Computed values

Experiment gives Y2O2S (P-3m1) a band gap of 4.7 eV.
Task: estimate the HSE06 hybrid DFT result for trigonal Y₂O₂S.
Answer: theoretical lowest direct bandgap 4.39 eV and theoretical band gap with SOC 4.10 eV